the reaction cyclo[CH2CH2CH2CHCHCH]* → chd* + H* on Si-terminated Mo3Si(110) (chd: 1,3-cyclohexadiene) was studied in r2SCAN+rVV10//rev-vdW-DF2 (remark: not checked against measurements), where its reaction energy for separately adsorbed reactants and products equals 0.47 eV.
Within r2SCAN ΔSCF on r2SCAN+rVV10 geometries, an N atom (bonded to 2 C and Si, and to Ti of the surface) of intact adsorbed SiMe3(NMe2) on anatase TiO₂(001) hydroxylated to 4.7 terminal OH groups/nm² (surface coverage 0.78 nm⁻²) (remark: its lab check passed, but had no case like this; the real surface's full reconstruction is left out; at best metastable, as a reacted form is lower) is found to have a N 1s binding energy (referenced to the vacuum level of the adsorbate-free surface, calibrated to one measured line) of 404.12 eV.
Within binary-encounter-Bethe (BEB) theory on Hartree-Fock orbitals with an ωB97M-V threshold, gaseous GaMeF2 (name: difluoro(methyl)gallium) (remark: not checked against measurements) is found to have a total electron ionization cross section at 200 eV of 6.32 Å², a total electron ionization cross section at 500 eV of 4.20 Å² and a total electron ionization cross section at 1000 eV of 2.71 Å².
The point defect Os_Si in low quartz (silica) (total magnetization (μB): 3 for q = -1, 2 for q = -2, metastable minimum for q = -2) was studied in HISS (remark: such values missed their lab check), where its free-to-bound emission linewidth at 0 K (hole capture in charge state -2) equals 0.62 eV.
the solution equilibrium C₂H₄N₄ ⇄ C₂H₃N₄⁻ + H⁺ (solvent: water) (ligand, in any protonation state: 3-amino-1,2,4-triazole) was studied in LC-ωPBE-D3(BJ)/SMD//B3LYP-D4 with no outer waters and a literature proton hydration energy (remark: the same calculation in ωB97M-V/SMD missed its lab check; the method's mean absolute error on like measurements is 3.8 log units), where its pKa value at 25 °C equals 18.4.
A Hᵢ-Oᵢ pair in IGZO (InGaZnO₄) [P2/m, no. 10] (Ga and Zn ordered in rows, charge -1, C1 but nearly Cs symmetry, local vibrational mode: the highest of 4 found about its light atoms, mainly a stretch of O-H) was studied in PBEsol at r2SCAN's lattice (remark: the defect has a further local mode, which wasn't calculated), where its vibrational frequency in the harmonic approximation equals 3592 cm⁻¹.
Within PBEsol ΔSCF on r2SCAN geometries, the point defect C_O in monoclinic hafnia [P2₁/c, no. 14] (charge -2, on the O site with 4 Hf at 2.14 to 2.25 Å, atom: C with 4 Hf at 2.10 to 2.15 Å and 2 O at 2.63 to 2.68 Å, part of the defect) (remark: such values missed their lab check) is found to have a C 1s core-level shift with respect to the carbon interstitial in the +4 charge state of -11.68 eV.
the reaction Ru(chd)(CO)3* → Ru(CO)3* + chd* on Ru(0001) precovered with 5.0 O per nm² (1.59 nm² cell, chd: 1,3-cyclohexadiene) was studied in RPBE//rev-vdW-DF2 (remark: the path may rise further; any barrier to entering the layer is left out; only an estimate, as no saddle converged), where its transition-state energy referenced to the vapor-phase reactant equals 2.03 eV.
gaseous GaH2(SMe) (name: dihydrido(methanethiolato)gallium) was studied in binary-encounter-Bethe (BEB) theory on Hartree-Fock orbitals with an ωB97M-V threshold (remark: not checked against measurements), where its total electron ionization cross section at 70 eV equals 10.4 Å², its total electron ionization cross section at 100 eV equals 9.94 Å², its total electron ionization cross section at 200 eV equals 7.75 Å², its total electron ionization cross section at 500 eV equals 4.61 Å² and its total electron ionization cross section at 1000 eV equals 2.85 Å².
The initial uptake of bis(tert-butylimido)bis(dimethylamido)molybdenum after the inhibitor acetic acid (100 Pa; a full layer wherever it stays) on bare TiN(100) vs. amorphous SiO₂ (4.1 OH nm⁻²) (precursor partial pressure 10 Pa) was studied in transition-state theory on optB88-vdW//r2SCAN+rVV10 (no better than guessing on published processes) (remark: r2SCAN+rVV10 missed its lab check on sticking probabilities; first steps on ideal surfaces, not a film's selectivity; one patch of a glass that a learned potential made; the limits are for a further step that takes 1 s or no time; the slab has a lower form; this approach missed its lab check on selectivity; uptake on SiO2 is rough; uptake on TiN(100) is rough), where its lower bound on log10 of the TiN(100):SiO₂ uptake-rate ratio at 150 °C equals -44.7 and its upper end of the estimated range of log10 of the TiN(100)-to-SiO₂ uptake rate ratio at 150 °C equals -39.2.
rutile TiO₂ ((101) film retaining 50% of the pseudomorphic strain on WO₂, P1 structure) was studied in DFT-PBEsol (remark: not checked against measurements), where its strain energy with respect to the stress-free structure equals 32.6 meV per formula unit, its mean in-plane stress (positive for tension) equals 6.5 GPa, its in-plane strain imposed via the basal lattice parameter (positive = tensile) equals 3.23 % and its in-plane strain imposed via lattice parameter c (positive = tensile) equals -2.90 %.
tetragonal (P42/nmc) Hf0.5Zr0.5O2 with Al on 3.12% of the cation sites, Y on 3.12% of the cation sites and compensating vacancies on 1.56% of the O sites (stress-free, one quasi-random Hf15Zr15AlYO63 cell) was studied in DFT (LDA) (remark: not checked against measurements), where its shortest axis of the pseudocubic unit cell equals 5.019 Å, its bpc (apc ≤ bpc ≤ cpc) equals 5.025 Å and its max(apc, bpc, cpc) equals 5.096 Å.